Simulation summary

Calculations on the reaction SiBrCl* → SiBr* + Cl* on Si-terminated tetragonal WSi2(112) with optB88-vdW//rev-vdW-DF2 (remark: not checked against measurements) yield a reaction energy (each species adsorbed separately) of -0.27 eV.
Calculations on SiH$_3$SiH$_2$SiH$_2$* → SiH$_2$SiH$_2$* + SiH$_3$* on Si-terminated CoSi$_2$(111) with RPBE//rev-vdW-DF2 (remark: not checked against measurements; a pose with a barely broken bond is lower; a bond is so stretched that an adsorbate may be little more than its pieces) yield a reaction energy (each species adsorbed separately) of -1.16 eV.
With optB88-vdW//r2SCAN+rVV10, we obtain for the reaction Ru(tmm)(CO)3 → Ru(tmm)(CO)2* + CO (Ru(tmm)(CO)3 = tricarbonyl(trimethylenemethane)ruthenium) at a full inhibitor layer of aniline (bound by aniline + OH* → C6H6N* + H2O; 4.2 per nm²), less one molecule per cell, on Cu$_2$O(100) with a bridging OH density of 5.6 nm⁻², as a model of the native oxide on Cu (A = 1.43 nm² per cell) (remark: not checked against measurements) a reaction energy (from the separated reactants to the adsorbed products) of 1.07 eV and a reaction energy (from the separated reactants to the separated products) of 1.29 eV.
With rev-vdW-DF2, we obtain for the reaction BC* → B* + C* on Si-terminated C54-TiSi2(111) (remark: not checked against measurements; the surface itself rearranges) a reaction energy (each species adsorbed separately) of 0.41 eV.
With ωB97M-V//r2SCAN+rVV10 with a CCSD(T) cluster correction, we obtain for the reaction Cl* + H* → HCl(g) (recombinative desorption) with one atom from each of two neighbouring top atoms that aren't dimerised (SiH-Cl and SiH-H) on otherwise H-covered Si(001)-(2×1) with an in-plane strain of +3.0% (A = 2.51 nm² per surface cell) (remark: not checked against measurements) a reaction energy (to the separated products) of 1.02 eV, a reaction energy (to the adsorbed products, before desorption) of 0.87 eV and a desorption energy of the gaseous product of 0.14 eV.
Calculations on the reaction O-H* + Mo(PhEt)2 → O-Mo(PhEt)(PhEt·H)* (Mo(PhEt)2 = bis(ethylbenzene)molybdenum) at a full inhibitor layer of trimethoxy(propyl)silane (bound by Si(nPr)(OMe)3 + H* → SiC5H13O2* + CH4O; 2.8 per nm²), less one molecule per cell, on amorphous SiO2 with 4.1 OH per nm² (1.45 nm² cell) with r2SCAN+rVV10 (remark: not checked against measurements; a spectator ligand has slipped on or left its metal; one patch of a glass that a learned potential made; the slab has a lower form) yield a reaction energy (from the separated reactants to the adsorbed products) of 0.19 eV.
With optB88-vdW//rev-vdW-DF2, we obtain for CH$_3$C(O)CHC(CH$_2$)O_ads → CH$_3$CCHC(CH$_2$)O_ads + O_ads on aluminum-terminated theta-phase CuAl$_2$(001) (remark: not checked against measurements) a reaction energy (each species adsorbed separately) of -1.18 eV.
With rev-vdW-DF2, we obtain for OC(O)CC(O)CF$_2$O(a) → OC(O)CC(O)CFO(a) + F(a) on the Cu(111) facet (remark: not checked against measurements) a reaction energy (each species adsorbed separately) of -0.55 eV.
With rev-vdW-DF2//r2SCAN+rVV10, we obtain for the reaction butanal → butanal* (bound by its C and its O) on amorphous MoO$_3$ with an OH density of 4.1 nm⁻², as a model of native Mo oxide (A = 1.46 nm² per cell) (remark: not checked against measurements; one patch of a glass that a learned potential made) a reaction energy (from the separated reactants to the adsorbed products) of -0.56 eV.
With optB88-vdW//rev-vdW-DF2, we obtain for the surface reaction NH(ads) → H(ads) + N(ads) on Mo(321) (remark: not checked against measurements) a reaction energy (each species adsorbed separately) of -0.27 eV.
With optB88-vdW//r2SCAN+rVV10, we obtain for the reaction Hf(NO3)4 → HfN4O12* (with its ring open) at a full inhibitor layer of (dimethylamino)trimethylsilane (bound by SiMe3(NMe2) → SiC5H14N* + ½ H2; 2.0 per nm²), less one molecule per cell, on clean W(110) (A = 1.48 nm² per cell) (remark: not checked against measurements; other bonds change too) a reaction energy (from the separated reactants to the adsorbed products) of -19.73 eV.
Calculations on cyclo[CH(O)CHCHCHCH]* → C5H5* + O* on the Ru(10$\bar{1}$5) surface with rev-vdW-DF2 (remark: not checked against measurements) yield a reaction energy (each species adsorbed separately) of -1.47 eV.
With r2SCAN+rVV10//rev-vdW-DF2, we obtain for SiHBr$_2$(ads) → SiBr$_2$(ads) + H(ads) on Si-terminated NbSi$_2$(10$\bar{1}$2) (remark: not checked against measurements) a reaction energy (each species adsorbed separately) of -0.34 eV.
With RPBE//r2SCAN+rVV10, we obtain for the reaction N-SiCl3* + N2H4 → N-SiCl2(NHNH2)* + HCl (co-reactant's ligand exchange; following N-H* + SiCl4 → N-SiCl3* + HCl; the grafted Si is bonded to one NH of the surface) on β-Si$_3$N$_4$ (0001) surface with NH$_2$ and NH densities of 6.0 and 6.0 nm⁻², respectively (A = 1.50 nm² per surface cell) (remark: not checked against measurements; other bonds change too) a reaction energy (from the separated reactants to the separated products) of 0.44 eV, a reaction energy (from the separated reactants to the adsorbed products, before desorption) of -0.09 eV and a desorption energy of the gaseous product of 0.53 eV.
Calculations on the reaction Si-N + H2O → Si-OH + H-N of one molecule with one Si-N bond in hydrogenated amorphous silicon nitride (SiN:H) with 20% H (modelled as Si44N62H26) (lowest found in a search over such bonds) with r2SCAN on r2SCAN+rVV10 geometries (remark: the same calculation in r2SCAN+rVV10 missed its lab check on reaction energies; the glass is a bond-switching model; includes a lasting rearrangement of the glass) yield a reaction energy (from the free gas and the empty glass, negative if favourable) of -1.36 eV.
Calculations on the reaction Ru(tmm)(CO)3 → Ru(tmm)(CO)2* + CO (Ru(tmm)(CO)3 = tricarbonyl(trimethylenemethane)ruthenium) at a full inhibitor layer of acetic acid (bound by AcOH + OH* → C2H3O2* + H2O; 4.5 per nm²), less one molecule per cell, on monoclinic ZrO$_2$($\bar{1}$11), hydroxylated (4.5 bridging OH per nm²) (A = 1.33 nm² per cell) with rev-vdW-DF2//r2SCAN+rVV10 (remark: not checked against measurements) yield a reaction energy (from the separated reactants to the adsorbed products) of 1.20 eV and a reaction energy (from the separated reactants to the separated products) of 1.43 eV.
Calculations on CN* → C* + N* on Rh(211) with r2SCAN+rVV10//rev-vdW-DF2 (remark: not checked against measurements; the slab's lower magnetic state isn't used) yield a reaction energy (each species adsorbed separately) of -0.15 eV.
With rev-vdW-DF2, we obtain for the reaction Al(N(CH3)2)3Cl* → Al(N(CH3)2)2Cl* + N(CH3)2* on Al/Co-terminated CoAl(110) (remark: this method puts whole depositions too far uphill) a reaction energy (each species adsorbed separately) of -0.68 eV.
With optB88-vdW//r2SCAN+rVV10, we obtain for the reaction Ru(dmbd)(CO)2* + H2 → RuH(CO)2(dmbd·H)* (and then RuC8H12O2 leaves to the gas) on amorphous TiO2 with 4.1 OH per nm², carrying the product of Ru(dmbd)(CO)3 → Ru(dmbd)(CO)2* + CO (1.46 nm² cell) (remark: not checked against measurements; one patch of a glass that a learned potential made) a reaction energy (from the separated reactants to the adsorbed products) of -0.39 eV, a reaction energy (from the separated reactants to the separated products) of 0.65 eV and a desorption energy of the gaseous product of 1.04 eV.
Calculations on the reaction O-H* + HfI4 → O-HfI3* + HI at a full inhibitor layer of bis(dimethylamino)dimethylsilane (bound by SiMe2(NMe2)2 + H* → SiC4H12N* + C2H7N; 1.7 per nm²) on amorphous HfO$_2$ surface with an OH density of 6.7 nm⁻² (A = 1.19 nm² per cell) with rev-vdW-DF2//r2SCAN+rVV10 (remark: not checked against measurements; includes a rearrangement of the surface; one patch of a glass that a learned potential made; other bonds change too) yield a reaction energy (from the separated reactants to the separated products) of -1.92 eV.
With optB88-vdW//rev-vdW-DF2, we obtain for Ir(CH$_2$CHCH$_2$)(CO)$_2$(ads) → Ir(CO)$_2$(ads) + CH$_2$CHCH$_2$(ads) on mixed-terminated (Al/Ir) IrAl(110) (remark: this method puts whole depositions too far uphill) a reaction energy (each species adsorbed separately) of -0.12 eV.
Calculations on the fragmentation Ta(NH)I(a) → TaI(a) + NH(a) on (10$\bar{1}$1)-oriented ε-TaN with nitrogen termination with optB88-vdW//rev-vdW-DF2 (remark: this method puts whole depositions too far uphill) yield a reaction energy (each species adsorbed separately) of 0.33 eV.
With optB88-vdW//rev-vdW-DF2, we obtain for the reaction cyclo[CH2CH2CHCHCH]* → CpH* + H* on Si-terminated hexagonal MoSi2(10-11) (remark: not checked against measurements) a reaction energy (each species adsorbed separately) of -0.05 eV.
Calculations on the NiCl$_2$* + H* -> NiCl* + HCl* step on the Si-terminated NiSi$_2$(111) slab with optB88-vdW//rev-vdW-DF2 (remark: this method puts whole depositions too far uphill) yield a reaction energy (each species adsorbed separately) of 0.62 eV.